Calculated properties

F6 Fe2 K1 in #44 was studied in hybrid DFT (HSE06), where its decrease in HSE06 E_g on switching to the FM configuration equals 0.33 eV and its HSE06 energy gap of the FM spin configuration equals 1.32 eV.
F5 Mn1 Na1 in #15 was studied in hybrid DFT (HSE06), where its decrease in HSE06 E_g on switching to the FM configuration equals 0.70 eV and its HSE06 energy gap of the FM spin configuration equals 3.29 eV.
Within hybrid DFT (HSE06), Cr5 Cs1 S8 in #12 is found to have a decrease in HSE06 E_g on switching to the FM configuration of 0.34 eV and a HSE06 energy gap of the FM spin configuration of 1.73 eV.
Cd1 F5 Ni1 in #2 was studied in hybrid DFT (HSE06), where its decrease in HSE06 E_g on switching to the FM configuration equals 0.79 eV and its HSE06 energy gap of the FM spin configuration equals 2.31 eV.
Within hybrid DFT (HSE06), Cr1 F1 O4 Se1 in #85 is found to have a decrease in HSE06 E_g on switching to the FM configuration of 0.81 eV and a HSE06 energy gap of the FM spin configuration of 3.76 eV.
Cr1 F6 K2 Na1 in #123 was studied in hybrid DFT (HSE06), where its decrease in HSE06 E_g on switching to the FM configuration equals 0.66 eV and its HSE06 energy gap of the FM spin configuration equals 2.77 eV.
F5 Mn2 Na1 in #63 was studied in hybrid DFT (HSE06), where its decrease in HSE06 E_g on switching to the FM configuration equals 0.66 eV and its HSE06 energy gap of the FM spin configuration equals 4.08 eV.
BiMnSe2Br in R3m was studied in hybrid DFT (HSE06), where its decrease in HSE06 E_g on switching to the FM configuration equals 0.12 eV and its HSE06 energy gap of the FM spin configuration equals 1.77 eV.
Within hybrid DFT (HSE06), F6 Fe1 Tl3 in #225 is found to have a decrease in HSE06 E_g on switching to the FM configuration of 0.22 eV and a HSE06 energy gap of the FM spin configuration of 3.29 eV.
Cd1 F6 Fe2 in #12 was studied in hybrid DFT (HSE06), where its decrease in HSE06 E_g on switching to the FM configuration equals 0.13 eV and its HSE06 energy gap of the FM spin configuration equals 2.10 eV.
Within hybrid DFT (HSE06), CrSbO4 in Cmmm is found to have a decrease in HSE06 E_g on switching to the FM configuration of 0.44 eV and a HSE06 energy gap of the FM spin configuration of 2.54 eV.
F6 K2 Li1 Mn1 in #139 was studied in hybrid DFT (HSE06), where its decrease in HSE06 E_g on switching to the FM configuration equals 0.19 eV and its HSE06 energy gap of the FM spin configuration equals 3.46 eV.